Calculated properties

monoclinic Sr2LaSbO6 (space group P21/c), temperature: 1600 | PET-MAD corrected by r2SCAN, by classical dynamics at 300 K | αL(300 K) from MD with a DFT-corrected MLIP 10.0 ×10⁻⁶ K⁻¹